DFT results

Task: estimate the DFT (PBEsol) result for the (001) surface of GeSiO4 (#113) (5.6 Å slab).
Answer: surface energy 1.21 J m⁻²

Q: What does SevenNet-0 (machine-learned potential) give for the (10-10) surface of MgScPd4Ga2 (R-3m) (3.8 Å film)?
A: The surface energy is 1.25 J m⁻².

Task: estimate the HSE06 hybrid DFT result for the (010) surface of Hf3NbCN2 (Imm2) (9.0 Å film) (remark: doubtful: it includes the strain energy of another functional's geometry).
Answer: surface energy 1.57 J m⁻²

Q: What does optPBE-vdW give for the (100) surface of Cd4HgO5 (#12) (19.3 Å slab) (remark: doubtful: it includes the strain energy of another functional's geometry)?
A: The surface energy is 1.50 J m⁻².